compound; space group; case; expt.; functional; result
Li8OS3; Pm-3m, no. 221; +0.75% biaxial strain parallel to (001); -; DFT (PBE); cell volume per atom 13.7 Å³ per atom
Rh3Pb2S2; R-3m; -; -; SevenNet-l3i5 (machine-learned potential); E_f -0.38 eV per atom
defect chalcopyrite HgGa2Se4; I-4; -; smallest direct gap 1.95 eV (thiogallate, 300 K, optical); HSE06@PBE; calculated direct band gap 1.649 eV
TiSiC2; P63mc; -; -; PET-MAD-S 1.6 (machine-learned potential); E_f -0.23 eV per atom